At the rev-vdW-DF2 level, the dissociation of adsorbed O3 into adsorbed O2 and O on Cl-precovered Ru(0001) (5.9 Cl atoms per nm²) (1.02 nm² cell) (remark: not checked against measurements; an adsorbed state may be short-lived; it may split as it lands) shows a ΔE_rxn (species adsorbed separately) of -2.83 eV.
At the r2SCAN+rVV10//rev-vdW-DF2 level, the reaction CH3* → CH2* + H* on Si-terminated CoSi2(111) precovered with 5.4 CH3 per nm² (1.12 nm² cell) (remark: not checked against measurements; the surface itself rearranges; the layer rearranges into a lower form than its reference) shows a ΔE_rxn (species adsorbed separately) of 0.69 eV.
At the rev-vdW-DF2 level, the dissociation of NH2* into NH* and H* on the Si-terminated HfSi(210) surface (lattice parameters b < c < a) (remark: not checked against measurements) shows a ΔE_rxn (species adsorbed separately) of -0.50 eV.
According to rev-vdW-DF2, CH3NH2* dissociating to CH2NH2* + H* on Al/Cu-terminated η2-CuAl(001) (b < c < a) (remark: not checked against measurements) has a ΔE_rxn (species adsorbed separately) of -0.09 eV.
At the optB88-vdW//rev-vdW-DF2 level, NiCl2(ads) → NiCl(ads) + Cl(ads) on Al-terminated NiAl(100) (remark: this method puts whole depositions too far uphill) shows a ΔE_rxn (species adsorbed separately) of -0.17 eV.
At the optB88-vdW//rev-vdW-DF2 level, the reaction AlBrCl2* → AlBrCl* + Cl* on Al-terminated D023-ZrAl3(110) (remark: this method puts whole depositions too far uphill) shows a ΔE_rxn (species adsorbed separately) of -0.01 eV.
At the RPBE//rev-vdW-DF2 level, the elementary step Al(C2H5)I* → AlI* + C2H5* over Al/Cu-terminated CuAl2(101) (θ phase) (remark: this method puts whole depositions too far uphill) shows a ΔE_rxn (species adsorbed separately) of 0.00 eV.
At the optB88-vdW//rev-vdW-DF2 level, the elementary step CH3CHCH2* → CH2CHCH2* + H* on CO-covered Ir(211) with 7.3 preadsorbed CO per nm² (1.09 nm² cell) (remark: not checked against measurements; the layer rearranges into a higher form than its reference, and a lower one may exist; the layer rearranges into a lower form than its reference; the layer has a lower arrangement that the search missed) shows a ΔE_rxn (species adsorbed separately) of -0.17 eV.